compound, symmetry, case, method, result, lab value
Zn3Sn3As2P4, Cm, -, r²SCAN, volume 23.5 Å³ per atom, -
KAlSi3O8, Pna21, -, r2SCAN0, calculated Eg^dir 8.02 eV; crystal density 2.50 g/cc; energy above the convex hull of competing phases 10 meV/atom, "KAlSi3O8 (feldspar (microcline), monoclinic setting): density 2.56 g/cm³ (single crystal, 298 K)"
LiYSiSe4, P21, start: r²SCAN, G0W0 from r2SCAN, minimum direct band gap Eg (G0W0 on r2SCAN) 3.76 eV; lowest direct bandgap relative to the fundamental bandgap (one-shot GW from r2SCAN) 0.12 eV, -
SCl4, P3m1, -, rev-vdW-DF2, crystal density 1.50 g/cc; energy above the convex hull of competing phases 110 meV/atom, -
ytterbium nickel hydride YbNiH, Cmcm, -, GGA-PBE, enthalpy of formation -0.26 eV per atom, -
cesium thallium titanium oxide CsTlTiO3, P4/nmm, -, HSEsol, calculated band-gap energy 3.00 eV, -
Cm3Pd2Ga5Al4, Amm2, -, r²SCAN, crystal density 8.83 g/cc; energy above the convex hull of competing phases 123 meV/atom; cohesive energy Ec 4.01 eV per atom; density of states at the Fermi level 0.35 per eV per atom, -
CoAuSe2Br4, Fdd2, "gap: HSE06, wavelength: 589, thickness: 500", r2SCAN+rVV10 with independent particles and HSE06's gap, spread of the absorption onset energy E_onset between polarisations 0.30 eV; α(589 nm) 18.49 per μm; theoretical maximum solar cell efficiency for a film 500 nm thick 28.2 %; electronic contribution to the relative permittivity at the independent-particle level 8.58, -
intermetallic TiPd2Zn, Fm-3m, -, "a learned potential, on a structure that the potential relaxed and DFT didn't", "MLIP-relaxed volume (no DFT relaxation) 14.60 Å³ per atom; MLFF formation energy E_form of the MLFF-optimised structure without DFT re-optimisation -0.633 eV per atom; ML-potential decomposition energy (negative if stable, structure relaxed by the potential and not by DFT) 31 meV/atom", -
orthorhombic perovskite CaCoO3, Pnma, -, r2SCAN+U, K0 124 GPa, -
intermetallic ScMn2, Ama2, -, r²SCAN, crystal density 5.07 g/cc; energy above the convex hull of competing phases 9 meV/atom; cohesive energy Ec 3.62 eV per atom; density of states at the Fermi level 0.67 per eV per atom, -
CsTl4BrF4, Cmcm, -, r2SCAN+rVV10, crystal density 7.30 g/cc; energy above the convex hull of competing phases 20 meV/atom; cohesive energy Ec 3.43 eV per atom, -
LiNbO3-type zinc metatitanate, -, -, r2SCAN+rVV10, enthalpy of formation -2.69 eV per atom, ZnTiO3 (R-3): formation enthalpy -2.681 eV/atom (298 K)
iron cobalt aluminum silicide Fe2Co4AlSi, P4/mmm, transition: Curie, "PBE force theorem, mean field", Curie point from molecular-field theory with force-theorem exchange constants 1529 K, -
barium manganese oxide BaMn4O5, Immm, -, r2SCAN+U, crystal density 5.65 g/cc; energy above the convex hull of competing phases 41 meV/atom, -
actinium oxyiodide (AcOI), P4/nmm, -, "PET-MAD, harmonic, on a structure that the potential relaxed and DFT didn't", "lowest Γ-point optical phonon frequency from a machine-learned potential (negative if imaginary) 64 cm⁻¹; highest Γ-point phonon frequency without LO-TO splitting (machine-learning potential) 398 cm⁻¹; lowest vibrational wavenumber among modes that double the unit cell (machine-learned force field, negative when imaginary) 18 cm⁻¹; MLIP minimum phonon frequency ω_min (negative if imaginary, otherwise 0) 0 cm⁻¹; maximum phonon frequency (machine-learning potential) 446 cm⁻¹; MLIP-predicted mean phonon wavenumber 169 cm⁻¹", -